Calculated properties

[DFT (r2SCAN)] S phase (MgCuAl2), (001) surface, thickness t = 3.5 Å (remark: doubtful: it includes the strain energy of another functional's geometry): surface energy = 1.58 J/m²